Computed values

Compound; Symmetry; Method; Remark; Excess enthalpy over a mechanical mixture of Pm MgCdTe₂ and Pm MgCdS₂ [meV/atom]
Cd₂Mg₂STe₃; Pm; HSE06; doubtful: it includes the strain energy of another functional's geometry; 0.672